Computed values

r²SCAN+rVV10 predicts that a shorted capacitor of wurtzite Al0.67Sc0.33N (0001) between Ti-ended TiN(111) electrodes (8 cation planes thick, ordered alloy with zigzag chains of the rarer cation, rock-salt TiN strained to fit the film, abrupt single-domain model, with Al in place of all the outermost cations at its top interface) (remark: not checked against measurements; the electrode is strained by up to 5.6%; such voltages were far off in lab checks, mostly with the wrong sign) has a built-in voltage (Φ_Bn,top − Φ_Bn,bottom)/q at D = 0 of 0.02 V.